Simulation summary

We ran DFT (r2SCAN) on niobium at the Σ19 (116)[1-10] symmetric tilt boundary of body-centered cubic Mo (Γ = 1/0.61 atoms/nm²) (remark: only its sign was checked against measurements) and found that its Rice-Wang change in work of separation per solute atom, solute at its most stable site on either fracture surface (negative if embrittling) is 0.28 eV and its change in work of separation per unit area (solute at its most stable site on either fracture surface) is 0.07 J/m^2.
We ran DFT (r2SCAN) on O impurity in the Σ5 (001) twist GB of fcc Cu (Γ = 1/0.64 atoms/nm²) (remark: only its sign was checked against measurements) and found that its Rice-Wang change in work of separation per solute atom, solute at its most stable site on either fracture surface (negative if embrittling) is -1.45 eV and its change in work of separation per unit area (solute at its most stable site on either fracture surface) is -0.36 J/m^2.